DFT results

compound & space group & functional & result \\
\hline
Cs2Mg(SCN)4·2H2O & C2/c & r2SCAN+rVV10 & average QTAIM atomic volume of Cs 35.4 Å3; average QTAIM atomic volume of Mg 4.8 Å3; average QTAIM atomic volume of C 10.3 Å3; average QTAIM atomic volume of O 17.1 Å3; average QTAIM atomic volume of N 19.6 Å3; average QTAIM atomic volume of H 2.6 Å3 \\
Ti$_{5}$Ga$_{2}$P$_{2}$ & Cmce & r²SCAN & average QTAIM atomic volume of Ti 10.9 Å3; average QTAIM atomic volume of Ga 23.1 Å3; average QTAIM atomic volume of P 19.2 Å3 \\
C$_{4}$H$_{8}$Br$_{4}$Si & P-42$_{1}$c & r2SCAN+rVV10 & average QTAIM atomic volume of Si 4.4 Å3; average QTAIM atomic volume of C 12.6 Å3; average QTAIM atomic volume of H 5.9 Å3; average QTAIM atomic volume of Br 36.5 Å3 \\
AgInW2O8 & C2/c & r²SCAN & average QTAIM atomic volume of Ag 16.9 Å3; average QTAIM atomic volume of In 11.5 Å3; average QTAIM atomic volume of W 9.1 Å3; average QTAIM atomic volume of O 12.9 Å3 \\
Na$_{3}$BP$_{2}$ & P2$_{1}$/c & r²SCAN & average QTAIM atomic volume of Na 10.6 Å3; average QTAIM atomic volume of B 22.3 Å3; average QTAIM atomic volume of P 41.4 Å3 \\
Rb$_{4}$Cd$_{3}$Br$_{10}$ & I4/mmm & r2SCAN+rVV10 & average QTAIM atomic volume of Rb 30.5 Å3; average QTAIM atomic volume of Cd 16.4 Å3; average QTAIM atomic volume of Br 39.1 Å3 \\
Mg$_{3}$Ni$_{2}$In$_{7}$ & Cmmm & r²SCAN & average QTAIM atomic volume of Mg 7.8 Å3; average QTAIM atomic volume of Ni 19.1 Å3; average QTAIM atomic volume of In 27.8 Å3 \\
La$_{7}$Co$_{2}$In$_{2}$ & Cmmm & r²SCAN & average QTAIM atomic volume of La 29.4 Å3; average QTAIM atomic volume of Co 26.6 Å3; average QTAIM atomic volume of In 42.5 Å3 \\
Cs2LiTlCl6 & Fm-3m & r2SCAN+rVV10 & average QTAIM atomic volume of Cs 35.8 Å3; average QTAIM atomic volume of Li 3.8 Å3; average QTAIM atomic volume of Tl 17.2 Å3; average QTAIM atomic volume of Cl 30.5 Å3 \\
BaSrRuO$_{4}$ & I4mm & r²SCAN & average QTAIM atomic volume of Ba 22.0 Å3; average QTAIM atomic volume of Sr 16.8 Å3; average QTAIM atomic volume of Ru 10.4 Å3; average QTAIM atomic volume of O 13.1 Å3 \\
BaCuGe & Pnma & r²SCAN & average QTAIM atomic volume of Ba 29.9 Å3; average QTAIM atomic volume of Cu 19.7 Å3; average QTAIM atomic volume of Ge 31.5 Å3 \\
Ba$_{2}$Ag$_{2}$CuZnF$_{14}$ & C2/c & r2SCAN+U & average QTAIM atomic volume of Ag 12.3 Å3; average QTAIM atomic volume of Ba 23.0 Å3; average QTAIM atomic volume of Cu 9.0 Å3; average QTAIM atomic volume of Zn 9.3 Å3; average QTAIM atomic volume of F 13.2 Å3 \\
Ba$_{2}$Zr$_{7}$O$_{16}$ & R-3 & r²SCAN & average QTAIM atomic volume of Ba 21.9 Å3; average QTAIM atomic volume of Zr 10.2 Å3; average QTAIM atomic volume of O 13.4 Å3 \\
SmNiGe & Pnma & r²SCAN & average QTAIM atomic volume of Sm 18.1 Å3; average QTAIM atomic volume of Ni 16.3 Å3; average QTAIM atomic volume of Ge 21.0 Å3 \\
C10H8N2O4S & P-1 & r2SCAN+rVV10 & average QTAIM atomic volume of C 9.9 Å3; average QTAIM atomic volume of H 4.8 Å3; average QTAIM atomic volume of O 17.1 Å3; average QTAIM atomic volume of N 17.5 Å3; average QTAIM atomic volume of S 3.7 Å3 \\
Li$_{2}$V$_{2}$O$_{3}$(PO$_{4}$)$_{2}$ & P2$_{1}$2$_{1}$2 & r²SCAN & average QTAIM atomic volume of Li 3.3 Å3; average QTAIM atomic volume of V 7.2 Å3; average QTAIM atomic volume of P 2.9 Å3; average QTAIM atomic volume of O 17.0 Å3 \\
ReGa$_{5}$ & Cmce & r²SCAN & average QTAIM atomic volume of Re 19.6 Å3; average QTAIM atomic volume of Ga 17.6 Å3 \\
CoCrO$_{3}$ & R-3 & r2SCAN+U & average QTAIM atomic volume of Co 7.2 Å3; average QTAIM atomic volume of Cr 7.6 Å3; average QTAIM atomic volume of O 10.3 Å3 \\
ordered Ba$_{0.25}$Sr$_{0.25}$Ca$_{0.5}$Au & R-3m & r²SCAN & average QTAIM atomic volume of Ba 29.2 Å3; average QTAIM atomic volume of Sr 19.9 Å3; average QTAIM atomic volume of Ca 15.2 Å3; average QTAIM atomic volume of Au 36.8 Å3 \\
C$_{12}$H$_{22}$ClNO$_{4}$ & P2$_{1}$ & r2SCAN+rVV10 & average QTAIM atomic volume of C 7.4 Å3; average QTAIM atomic volume of H 5.9 Å3; average QTAIM atomic volume of O 15.3 Å3; average QTAIM atomic volume of N 10.3 Å3; average QTAIM atomic volume of Cl 33.8 Å3 \\
NaInPaCl6 & P-31c & r2SCAN+rVV10 & average QTAIM atomic volume of Na 9.1 Å3; average QTAIM atomic volume of In 31.1 Å3; average QTAIM atomic volume of Pa 19.7 Å3; average QTAIM atomic volume of Cl 35.7 Å3 \\
TbScSb & P4/nmm & r2SCAN+rVV10 & average QTAIM atomic volume of Tb 21.9 Å3; average QTAIM atomic volume of Sc 15.5 Å3; average QTAIM atomic volume of Sb 38.9 Å3 \\
DyAgSi & P-62m & r²SCAN & average QTAIM atomic volume of Dy 16.8 Å3; average QTAIM atomic volume of Ag 20.4 Å3; average QTAIM atomic volume of Si 22.2 Å3 \\
MgZnTeSe & R3m & r2SCAN+rVV10 & average QTAIM atomic volume of Mg 7.1 Å3; average QTAIM atomic volume of Zn 16.1 Å3; average QTAIM atomic volume of Te 43.5 Å3; average QTAIM atomic volume of Se 42.5 Å3 \\